{"formula": "a-InGaZnO₄ at a low density of 5.24 g/cm³", "case": "Zn atom (bonded to 4 O; 3.35 Å from the defect) at interstitial H (charge -1; as a hydroxyl; nearest metals Zn at 2.4 Å, Ga at 2.6 Å, In at 2.6 Å, In at 2.7 Å and Ga at 2.9 Å)", "xc": "HSE06 on r2SCAN geometries", "remark": "such values missed their lab check; a learned potential made the glass; metals trap two of the electrons, and in HSE06 such forms are almost never as stable as charge +1", "C_Q (e²qQ/h) of ⁶⁷Zn [MHz]": 51.2}
{"formula": "indium zinc oxide (amorphous, 1 In per 1 Zn)", "case": "Zn atom (bonded to 4 O; 3.04 Å from the defect) at interstitial H (charge -1; as a hydroxyl; nearest metals In at 2.3 Å, In at 2.7 Å, Zn at 2.8 Å, In at 2.8 Å and Zn at 3.0 Å)", "xc": "r²SCAN", "remark": "such values missed their lab check; a learned potential made the glass; it may ionize in a larger cell; metals trap two of the electrons, and in HSE06 such forms are almost never as stable as charge +1; includes a lasting rearrangement of the glass", "C_Q (e²qQ/h) of ⁶⁷Zn [MHz]": 23.1, "EFG tensor asymmetry": 0.89}
{"formula": "indium zinc oxide (amorphous, 1 In per 3 Zn)", "case": "Zn atom (bonded to 4 O; to 5 O without the defect; 3.48 Å from the defect) at an O vacancy (charge +2; the missing O was bonded to 2 In and 2 Zn; nearest metals In at 1.6 Å, Zn at 2.8 Å, In at 2.8 Å, Zn at 3.2 Å and Zn at 3.2 Å)", "xc": "r²SCAN", "remark": "such values missed their lab check; a learned potential made the glass; includes a lasting rearrangement of the glass", "C_Q (e²qQ/h) of ⁶⁷Zn [MHz]": -14.7, "EFG tensor asymmetry": 0.53}
{"formula": "amorphous phase of In-Ga-Zn-O with 5:1:6 cation stoichiometry", "case": "Zn atom (bonded to 4 O; 3.18 Å from the defect) at interstitial H (charge -1; as a hydroxyl; nearest metals In at 2.5 Å, In at 2.6 Å, Zn at 2.6 Å, Zn at 2.7 Å and In at 2.9 Å)", "xc": "r²SCAN", "remark": "such values missed their lab check; a learned potential made the glass; it may ionize in a larger cell; metals trap two of the electrons, and in HSE06 such forms are almost never as stable as charge +1; includes a lasting rearrangement of the glass; the sign means little, as η is near 1", "C_Q (e²qQ/h) of ⁶⁷Zn [MHz]": -27.3, "EFG tensor asymmetry": 0.96}
{"formula": "indium zinc oxide (amorphous, 1 In per 5 Zn)", "case": "Zn atom (bonded to 4 O at 1.96 to 2.04 Å), defect-free, quenched sample 1", "xc": "HSE06 on r2SCAN geometries", "remark": "such values missed their lab check; a learned potential made the glass", "C_Q (e²qQ/h) of ⁶⁷Zn [MHz]": 25.6}
{"formula": "amorphous In-Ga-Zn oxide (In:Ga:Zn = 2:1:1)", "case": "Zn atom (bonded to 4 O; 3.45 Å from the defect) at interstitial H (charge -1; as H on metal; nearest metals In at 1.8 Å, Ga at 2.4 Å, In at 2.6 Å, In at 3.2 Å and Zn at 3.4 Å)", "xc": "r²SCAN", "remark": "such values missed their lab check; a learned potential made the glass; usually not the lowest form at this charge; includes a lasting rearrangement of the glass", "C_Q (e²qQ/h) of ⁶⁷Zn [MHz]": -27.4, "EFG tensor asymmetry": 0.48}
{"formula": "amorphous In-Ga-Zn oxide (In:Ga:Zn = 1:1:4)", "case": "Zn atom (bonded to 4 O and 1 H; to 5 O without the defect; 1.83 Å from the defect) at interstitial H (charge -1; as H on metal; nearest metals Zn at 1.7 Å, Zn at 1.8 Å, Zn at 2.4 Å, Zn at 2.6 Å and Zn at 2.6 Å)", "xc": "r²SCAN", "remark": "such values missed their lab check; a learned potential made the glass; usually not the lowest form at this charge", "C_Q (e²qQ/h) of ⁶⁷Zn [MHz]": 11.6, "EFG tensor asymmetry": 0.37}